Computed values

We ran PBEsol ΔSCF on r2SCAN+rVV10 geometries on a surface Ga atom (bonded to 5 O; 4.4 Å below the adsorbate-free surface's top heavy atom) beside intact adsorbed Si2Cl6 on am-InGaZnO4 with a surface OH concentration of 6.9 per nm² (coverage 0.86 × 10¹⁴ cm⁻²) (remark: its lab check passed, but had no case like this; one small patch, and a learned potential made the glass; the surface is metastable, as it has a lower form; its calibration, in a metal, may not carry over; at best metastable, as a reacted form is lower; a bond of the surface opens) and found that its Ga 2p3/2 core ionization energy (relative to the vacuum level of the surface with no adsorbate, calibrated using one experimental peak) is 1121.44 eV.